FeMo4S8 (P3m1) | PBEsol | magnetic moment per atom: 0.00 μB/atom
Mg$_4$V$_3$O$_7$ (R-3, no. 148) | HSE06 | calculated smallest direct gap: 3.14 eV | mass density: 4.50 g cm⁻³ | formation energy with respect to competing phases: -5 meV per atom
NiIn3O6 (P-1) | r2SCAN+U | V/N: 11.9 Å³/atom
TeSeO$_4$ (Pmc2$_1$, no. 26) | r2SCAN+rVV10 | mass density: 5.25 g cm⁻³ | formation energy with respect to competing phases: 24 meV per atom | cohesive energy E$_c$: 3.69 eV/atom; vs experiment: TeSeO4 (Cc): density 4.927 g/cm³ (X-ray diffraction)
Cu$_2$CdO$_4$ (Fd-3m, no. 227) | r2SCAN | V/N: 11.2 Å³/atom
Pt$_3$CuGe$_4$ (Pm, no. 6) | r2SCAN+rVV10 | calculated band-gap energy: 0.00 eV
KSrSb (P4/nmm, no. 129) | HSE06 | calculated smallest direct gap: 1.90 eV
Ti$_3$CrO (Pm-3m, no. 221) | r2SCAN | K$_0$: 147 GPa
NiPd2 (I4/mmm), (001) surface | r2SCAN | vacuum work function: 4.87 eV
NdRu₂O₅ (#15) | r2SCAN (remark: 4f levels left out) | calculated band-gap energy: 0.00 eV
ZrReN$_2$ (Pnma, no. 62), (1 1 2) surface | PBEsol | vacuum work function: 4.14 eV
CdBr2Cl3 (P-1), (-112) surface | r2SCAN+rVV10 | surface energy γ: 0.20 J/m²
InZrRuO$_6$ (P312, no. 149) | r2SCAN+U | V/N: 12.0 Å³/atom
Cr$_4$Si$_3$ (C2/m, no. 12) | r2SCAN (remark: the magnetic order is undecided) | maximum atomic magnetic moment μ$_{max}$: 2.74 μ_B | saturation magnetic polarisation J$_s$: 0.04 T | absolute value of the spin polarization at E$_F$: 4 % | energy change from FM to the most stable non-FM ordering: -44 meV per magnetic atom
InSe (C2/m, no. 12), (2 0 -1) surface | r2SCAN+rVV10 | surface energy γ: 0.14 J/m²
Zr3PtB3 (Cmmm) | r2SCAN | magnetic moment per atom: 0.00 μB/atom
Ag$_5$S$_3$ (Amm2, no. 38) | r2SCAN+rVV10 | magnetic moment per atom: 0.00 μB/atom
CuNbO$_3$ (C2/m, no. 12) | r2SCAN+rVV10 | K$_0$: 53 GPa
NiRh$_4$Bi$_5$ (P4/mmm, no. 123) | r2SCAN+rVV10 | V/N: 21.2 Å³/atom
SbSiTe₃ (#148) | SCAN | magnetic moment per atom: 0.00 μB/atom
CsCl-type PdIn | LDA | mass density: 11.06 g cm⁻³ | formation energy with respect to competing phases: 14 meV per atom | DOS(E$_F$): 0.34 per eV per atom
CuSc2O4 (I41/amd) | r2SCAN (remark: the magnetic order is undecided) | maximum atomic magnetic moment μ$_{max}$: 0.70 μ_B | saturation magnetic polarisation J$_s$: 0.00 T | energy change from FM to the most stable non-FM ordering: 0.0 meV per magnetic atom
MnFe$_2$Ge$_2$ (Pmma, no. 51) | r2SCAN | formation enthalpy: -0.05 eV/atom
Na$_2$CeO$_3$ (C2/c, no. 15) | HSE06 | formation enthalpy: -2.48 eV/atom
Lu$_3$CuO$_6$ (Ibca, no. 73), (0 1 1) surface | r2SCAN+U (remark: may be polar) | surface energy γ: 1.43 J/m²
MgZrN$_2$ (I4$_1$/amd, no. 141) | r2SCAN | shear modulus of elasticity: 143 GPa | modulus of elasticity in tension: 345 GPa
CuO (P4$_2$/mmc, no. 131) | r2SCAN+U+rVV10 (remark: not an altermagnet) | transport spin polarization for the optimal current direction: 0.00 % | maximum altermagnetic spin splitting: 0.00 eV | avg. altermagnetic splitting ΔE$_{avg}$: 0.000 eV
In2TeSe2 (I41md) | r2SCAN+rVV10 | calculated band-gap energy: 1.77 eV
ScNbN$_2$ (P6$_3$/mmc, no. 194) | AFQMC on cohesion (with the RPA's size correction) | atomisation energy per atom calculated with AFQMC: 7.09 eV/atom | ratio of the correlation contribution to the total cohesive energy: 50 %
Ca3Y2Sb4 (Pc) | r2SCAN | magnetic moment per atom: 0.00 μB/atom
Li$_2$Zn$_6$FeGaO$_8$(CO$_3$)$_2$ (Pc, no. 7) | r2SCAN+U | shear modulus of elasticity: 34 GPa | modulus of elasticity in tension: 94 GPa
MgScSbO5 (P-1) | r2SCAN+rVV10 | mass density: 4.89 g cm⁻³ | formation energy with respect to competing phases: 19 meV per atom | cohesive energy E$_c$: 5.61 eV/atom